{"formula": "ferroelectric o-phase (Pca21) Hf0.5Zr0.5O2 (001) layer between two grounded Ta-terminated TaN (111) contacts", "case": "8 cation planes thick, ordered alloy, rock-salt TaN strained to fit the film, abrupt single-domain model, polarization counted from cubic fluorite, with 1/2 O added for each outermost cation at its top interface, at the bottom electrode", "xc": "PBEsol with a finer k-mesh on r²SCAN+rVV10 geometries", "remark": "the same calculation in r2SCAN+rVV10 missed its lab check; an electrode reconstructed; includes any change in the interface's bonding", "change in the electron barrier on polarization switching (pointing away from the electrode minus toward it) [eV]": -0.72}
{"formula": "gas-phase reaction LaCp2Br → LaCp2 + Br", "xc": "a collision-limit estimate on ωB97M(2)//PBE0-D3(BJ)", "remark": "not checked against measurements", "log10 of an upper bound on the high-pressure rate constant in s⁻¹ (200 °C)": -34.6, "log10 of an upper bound on the high-pressure rate constant in s⁻¹ (300 °C)": -25.6, "log10 of an upper bound on the high-pressure rate constant in s⁻¹ (400 °C)": -19.3}